Simulation summary

Calculations on antifluorite Mg2Si with r²SCAN yield a ρ of 2.00 g cm⁻³, an energy relative to the most stable decomposition products of -85 meV/atom and a cohesive energy (E_coh) of 2.90 eV/atom. Measurements on it find a density of 2 g/cm³ (antifluorite).

With r2SCAN+rVV10, we obtain for a (0001) slab of BeIr2 (P-3m1) an E_vac − E_F of 5.7 eV.